{"formula": "(110) face of bare tungsten", "case": "ordered monolayer of the thiol C6H6S (R-SH → RS* + ½ H2, R = phenyl), 4.72 molecules/nm², 2 per cell", "xc": "r²SCAN+rVV10 on rev-vdW-DF2 geometries", "remark": "not checked against measurements", "SAM formation energy per molecule vs the unfunctionalized surface and gas-phase precursor (negative if exothermic) [eV]": -2.89, "Φ_bare [eV]": 5.02}
{"formula": "bare Cu(111)", "case": "ordered monolayer of the thiol C10H5F17S (R-SH → RS* + ½ H2, R = 1H,1H,2H,2H-perfluorodecyl), 2.6 molecules per nm², 1 per cell", "xc": "optB88-vdW on rev-vdW-DF2 geometries", "remark": "not checked against measurements; without the metal adatoms that real thiolates bind", "SAM formation energy per molecule vs the unfunctionalized surface and gas-phase precursor (negative if exothermic) [eV]": -1.93}
{"formula": "bare anatase TiO2(101)", "case": "ordered monolayer of the thiol C10H5F17S (R-SH → RS* + H*, R = 1H,1H,2H,2H-perfluorodecyl, H* on a surface anion), 3.45 molecules per nm², 2 per cell", "xc": "BEEF-vdW on rev-vdW-DF2 geometries", "remark": "not checked against measurements; protons moved, so the layer isn't quite the equation's product", "SAM formation energy per molecule vs the unfunctionalized surface and gas-phase precursor (negative if exothermic) [eV]": -1.36}
{"formula": "(110) face of bare molybdenum", "case": "ordered monolayer of the phosphonic acid C11H25O4P (R-PO(OH)2 → RPO3H* + ½ H2, R = 11-hydroxyundecyl), 4.77 molecules/nm², 1 per cell", "xc": "optB88-vdW on rev-vdW-DF2 geometries", "remark": "not checked against measurements", "SAM formation energy per molecule vs the unfunctionalized surface and gas-phase precursor (negative if exothermic) [eV]": -4.28}
{"formula": "(0001) face of bare cobalt", "case": "ordered monolayer of the alcohol C4H10O (R-OH → RO* + ½ H2, R = butyl), 3.81 molecules/nm², 1 per cell", "xc": "rev-vdW-DF2", "remark": "not checked against measurements", "SAM formation energy per molecule vs the unfunctionalized surface and gas-phase precursor (negative if exothermic) [eV]": -1.11, "area-normalized reaction energy with respect to the uncoated substrate and the vapor (negative values favorable) [eV/nm²]": -4.2, "Φ_bare [eV]": 5.23}
{"formula": "clean Cu2O(111) surface", "case": "ordered monolayer of the alcohol C18H38O (R-OH → RO* + H*, R = octadecyl, H* on a surface anion), 4.84 molecules/nm², 3 per cell", "xc": "BEEF-vdW on rev-vdW-DF2 geometries", "remark": "not checked against measurements; a non-stoichiometric surface may be more stable; not every molecule is bonded to the surface; protons moved, so the layer isn't quite the equation's product; includes a rearrangement of the surface", "SAM formation energy per molecule vs the unfunctionalized surface and gas-phase precursor (negative if exothermic) [eV]": -1.96}
{"formula": "bare monoclinic WO3(001)", "case": "ordered monolayer of the carboxylic acid C13H10O2 (R-COOH → RCOO* + H*, R = biphenyl-4-yl, H* on a surface anion), 3.69 molecules per nm², 2 per cell", "xc": "optB88-vdW on rev-vdW-DF2 geometries", "remark": "not checked against measurements; protons moved, so the layer isn't quite the equation's product", "SAM formation energy per molecule vs the unfunctionalized surface and gas-phase precursor (negative if exothermic) [eV]": -2.28}
{"formula": "(111) face of bare rhodium", "case": "ordered monolayer of the thiol C8H18S (R-SH → RS* + ½ H2, R = octyl), 4.6 molecules/nm², 2 per cell", "xc": "r²SCAN+rVV10 on rev-vdW-DF2 geometries", "remark": "not checked against measurements", "SAM formation energy per molecule vs the unfunctionalized surface and gas-phase precursor (negative if exothermic) [eV]": -2.75, "Φ_bare [eV]": 5.25}
{"formula": "clean TiN(100) surface", "case": "ordered monolayer of the phosphonic acid C6H7O3P (R-PO(OH)2 → RPO3* + H2, R = phenyl), 4.48 molecules/nm², 2 per cell", "xc": "BEEF-vdW on rev-vdW-DF2 geometries", "remark": "not checked against measurements", "SAM formation energy per molecule vs the unfunctionalized surface and gas-phase precursor (negative if exothermic) [eV]": -2.52, "Φ_bare [eV]": 3.14}
{"formula": "bare α-Al2O3(0001)", "case": "ordered monolayer of the carboxylic acid C12H24O2 (R-COOH → RCOO* + H*, R = undecyl, H* on a surface anion), 3.41 molecules per nm², 2 per cell", "xc": "rev-vdW-DF2", "remark": "not checked against measurements", "SAM formation energy per molecule vs the unfunctionalized surface and gas-phase precursor (negative if exothermic) [eV]": -3.12, "area-normalized reaction energy with respect to the uncoated substrate and the vapor (negative values favorable) [eV/nm²]": -10.6}
{"formula": "(-111) face of bare monoclinic ZrO2", "case": "ordered monolayer of the phosphonic acid C10H6F17O3P (R-PO(OH)2 → RPO3H* + H*, R = 1H,1H,2H,2H-perfluorodecyl, H* on a surface anion), 3.38 molecules/nm², 3 per cell", "xc": "optB88-vdW on rev-vdW-DF2 geometries", "remark": "not checked against measurements; protons moved, so the layer isn't quite the equation's product", "SAM formation energy per molecule vs the unfunctionalized surface and gas-phase precursor (negative if exothermic) [eV]": -4.17}
{"formula": "(-111) face of bare monoclinic HfO2", "case": "ordered monolayer of the carboxylic acid C13H23F3O2 (R-COOH → RCOO* + H*, R = 12,12,12-trifluorododecyl, H* on a surface anion), 2.29 molecules/nm², 1 per cell", "xc": "optB88-vdW on rev-vdW-DF2 geometries", "remark": "not checked against measurements", "SAM formation energy per molecule vs the unfunctionalized surface and gas-phase precursor (negative if exothermic) [eV]": -3.93}
{"formula": "(111) face of bare platinum", "case": "ordered monolayer of the thiol C18H38S (R-SH → RS* + ½ H2, R = octadecyl), 4.28 molecules/nm², 2 per cell", "xc": "BEEF-vdW on rev-vdW-DF2 geometries", "remark": "not checked against measurements", "SAM formation energy per molecule vs the unfunctionalized surface and gas-phase precursor (negative if exothermic) [eV]": -2.21, "Φ_bare [eV]": 5.92}
{"formula": "(111) face of bare iridium", "case": "ordered monolayer of the thiol C4H10S (R-SH → RS* + ½ H2, R = butyl), 3.93 molecules/nm², 1 per cell", "xc": "optB88-vdW on rev-vdW-DF2 geometries", "remark": "not checked against measurements; a thicker slab probably binds a little more strongly", "SAM formation energy per molecule vs the unfunctionalized surface and gas-phase precursor (negative if exothermic) [eV]": -2.07}
{"formula": "Si(111), with one H on each top Si atom", "case": "ordered monolayer of the alkyne C12H5F17 (Si-H* + R-C≡CH → Si-CH=CHR*, R = 1H,1H,2H,2H-perfluorodecyl), 2.61 molecules per nm², 1 per cell", "xc": "rev-vdW-DF2", "remark": "not checked against measurements", "SAM formation energy per molecule vs the unfunctionalized surface and gas-phase precursor (negative if exothermic) [eV]": -2.62, "area-normalized reaction energy with respect to the uncoated substrate and the vapor (negative values favorable) [eV/nm²]": -6.8}